Simulation summary

bare, unpassivated (100) TiN, O atom (bonded to C and Si, and to Ti of the surface; O-C 1.42 Å, O-Si 1.78 Å, O-surface Ti 2.10 Å; one of 2 alike) of intact adsorbed Si(OEt)4, at a coverage of 0.86/nm² | r²SCAN+rVV10 | Δz above the uppermost heavy atom of the adsorbate-free surface 2.0 angstrom
(110)-oriented GaAs whose outermost Ga atoms each carry one OH and whose outermost As atoms each carry one H, F atom (in F5W; bonded to W; F-W 1.85 Å; one of 4 alike) of the adsorbed product of the step O-H* + WF6 → O-WF5* + HF, at a coverage of 0.74/nm² | r²SCAN+rVV10 (remark: the surface is metastable, as it has a lower form; the product may have lower forms) | Δz above the uppermost heavy atom of the adsorbate-free surface 2.2 angstrom